Calculated properties

DFT-LDA predicts that a sheet of InGaSe2 (R3m) (1 layer) (remark: doubtful: it includes the strain energy of another functional's geometry) has an E$_f$ of -0.44 eV/atom. PBE+D3 predicts that monoclinic InGa$_2$Al$_2$P$_5$ (No. 8) (remark: doubtful: it includes the strain energy of another functional's geometry) has an E$_f$ of -0.48 eV/atom. PET-MAD-S 1.6 (machine-learned potential) predicts that cubic YPdGe (No. 216) has an E$_f$ of -0.85 eV/atom. GGA-PBEsol gives trirutile-type MgTa$_2$O$_6$ an E$_f$ of -2.95 eV/atom. As measured, BaWO4 (I41/a) has a formation enthalpy of -407.7 kcal/mol (298 K). r²SCAN predicts that tetragonal BaWO$_4$ (remark: doubtful: it includes the strain energy of another functional's geometry) has an E$_f$ of -2.85 eV/atom. PET-OMat-S (machine-learned potential) gives orthorhombic TaPtSi$_2$ (No. 31) an E$_f$ of -0.41 eV/atom. PET-OMat-S (machine-learned potential) predicts that an isolated sheet of rhombohedral WSSe (No. 160) (number of layers: 1) (remark: doubtful: it includes the strain energy of another functional's geometry) has an E$_f$ of -0.69 eV/atom. GGA-PBEsol gives cubic ZnCd$_3$S$_4$ (No. 215) an E$_f$ of -0.68 eV/atom. SevenNet-0 (machine-learned potential) gives cubic Ba$_2$YNbO$_6$ (No. 225) an E$_f$ of -3.09 eV/atom. PBE+D3(BJ) predicts that monoclinic Bi$_3$SbSeTe$_5$ (No. 8) has an E$_f$ of -0.22 eV/atom. GGA-PBEsol gives orthorhombic Ni$_2$GaSb (No. 31) an E$_f$ of -0.29 eV/atom. rev-vdW-DF2 predicts that monoclinic TaSnSi$_8$C$_{10}$ (No. 6) (remark: doubtful: it includes the strain energy of another functional's geometry) has an E$_f$ of -0.01 eV/atom. r²SCAN gives Cd2Hg2ZnTe5 (R3m) an E$_f$ of -0.40 eV/atom. DFT-LDA predicts that GaAl2As3 (I-4m2) (remark: doubtful: it includes the strain energy of another functional's geometry) has an E$_f$ of -0.43 eV/atom. LAK predicts that Cs2SnI6 (Fm-3m) (remark: doubtful: it includes the strain energy of another functional's geometry) has an E$_f$ of -1.24 eV/atom. PET-OMat-S (machine-learned potential) predicts that orthorhombic Hf$_3$Ge$_4$Si$_2$ (No. 21) has an E$_f$ of -0.42 eV/atom. DFT-LDA predicts that monoclinic Li$_4$SiGeO$_6$ (No. 8) has an E$_f$ of -2.48 eV/atom. GGA-PBEsol predicts that rhombohedral Mg$_2$Zn$_3$S$_5$ (No. 160) has an E$_f$ of -1.05 eV/atom. DFT-LDA gives Nb3WO8 (C222) an E$_f$ of -2.78 eV/atom. GGA-PBEsol gives an isolated sheet of Pb$_2$TeSe an E$_f$ of -0.32 eV/atom. SevenNet-0 (machine-learned potential) predicts that cubic BaSrTi$_2$O$_6$ (No. 225) has an E$_f$ of -3.15 eV/atom. GGA-PBEsol predicts that tetragonal YScP$_2$O$_8$ (No. 119) has an E$_f$ of -3.08 eV/atom. r²SCAN predicts that orthorhombic Cd$_2$HgSTe$_2$ (No. 44) has an E$_f$ of -0.45 eV/atom. GGA-PBE gives PrTiO3 (R-3c) an E$_f$ of -3.25 eV/atom.